| formula | symmetry | case | method | remark | result |
|---|---|---|---|---|---|
| MoCoPt$_2$ | #25 | up-up-down-down magnetic structure | r²SCAN | - | DOS within ~0.4 eV of E$_F$ 0.639 states/eV per atom; highest spin magnetic moment among all atomic sites 2.181 Bohr magnetons |
| SnGe4Se5 | C2/m | +1% uniaxial strain along [100], other dimensions held | MACE-MPA-0 (machine-learned potential) | - | strain-induced change in total energy 0.596 meV/atom; stress along the uniaxial loading direction (positive for tension) 0.808 GPa |
| MnCu$_5$As | #123 | at 10 GPa | r²SCAN | - | net spin moment 0.63 μB/atom |
| Ca2MgNi4Al3 | P-4m2 | +0.8% uniaxial strain along [001] | v2-sregTM | doubtful | DOS within ~0.2 eV of E$_F$ 0.600 states/eV per atom |
| Cd5OTe4 | I-4m2 | at 2 GPa | r²SCAN | - | reciprocal of the direction-averaged inverse hole effective mass 0.670 m0 |
| Hf2PtS4Te2 | P3m1 | - | HSEsol | - | theoretical VBM–CBM gap 0.00 eV |
| PtSeBr | #12 | - | rev-vdW-DF2 | doubtful: it relaxed to a cell whose proportions differ from the given one's by over 8% | electron band mass 0.44 m0 |
| W$_2$V$_2$S$_5$Te$_3$ | #6 | (100) in-plane biaxial strain of -2.25% | r²SCAN | - | DOS within ~0.4 eV of E$_F$ 0.507 states/eV per atom |
| AgNi2IO6 | R3 | +2% biaxial strain in the (0001) plane | HSE06 | not the ground state | net spin moment 0.40 μB/atom |
| InZr$_3$C$_2$ MAX phase | - | - | PET-OMat-S (machine-learned potential) | without LO-TO splitting | maximum zone-center phonon frequency (no LO-TO splitting) 577 cm^-1 |
| LiZnSeH | #166 | - | PBEsol+D3(BJ) | - | theoretical lowest direct band-gap energy E$_{dir}$ 2.119 eV |
| TiVO$_4$ | #26 | (001) in-plane biaxial strain of -0.75% | BLYP | - | DOS within ~0.4 eV of E$_F$ 0.210 states/eV per atom; spin polarisation in the vicinity of the Fermi level 80.83 %; highest spin magnetic moment among all atomic sites 0.978 Bohr magnetons |
| Ca3SiO5 | I4/mcm | - | r²SCAN | doubtful | reciprocal of the direction-averaged inverse hole effective mass 1.287 m0 |
| C$_7$H$_6$Cl$_4$N$_2$O$_2$ | #9 | at 8 GPa | DSH | - | theoretical VBM–CBM gap 5.00 eV |
| Ta$_3$MoN$_2$ | #156 | - | r²SCAN+SOC | - | formation energy from the elements -0.70 eV atom⁻¹ |
| GdAu$_2$Pb | #225 | - | HSE06 | - | net spin moment 1.81 μB/atom |
| HfZrVSe$_6$ | #146 | - | HSE06+D3(BJ) | - | theoretical VBM–CBM gap 0.00 eV |
| Ti$_4$Pd$_4$AgAu$_3$ | #44 | - | PET-OMat-S (machine-learned potential) | - | incompressibility 150 GPa |
| KAc$_2$OsSe$_6$ | #225 | - | r²SCAN+SOC | - | net spin moment 0.28 μB/atom |
| Ti$_2$SiGeO$_8$ | #119 | - | TPSS | - | electron band mass 3.46 m0 |
| Ta$_4$Fe$_3$ | #191 | - | r²SCAN | - | DOS within ~0.2 eV of E$_F$ 0.769 states/eV per atom; spin polarisation in the vicinity of the Fermi level 15.32 %; highest spin magnetic moment among all atomic sites 2.078 Bohr magnetons |
| Sn$_3$Pb$_3$S$_2$Te$_4$ | #6 | +1% axial strain in the [100] direction | PET-OMat-S (machine-learned potential) | - | strain-induced change in total energy 0.294 meV/atom; stress along the uniaxial loading direction (positive for tension) 0.304 GPa |
| Lu3Ru2Al | P4/mmm | -3.6% biaxial strain in the (001) plane | r²SCAN | - | length of lattice vector a 3.261 Å; cell length c 10.66 Å; ρ$_{calc}$ 11.05 g/cc; average nearest-neighbor distance 2.860 Å; shortest Ru nearest-neighbour distance 2.805 Å; distance from Ru to its farthest first-shell neighbor 2.875 Å |
| La$_4$As$_2$SbBi | #10 | -1.2% axial strain in the [100] direction | PBEsol | - | V/N 31.1 Å³/atom |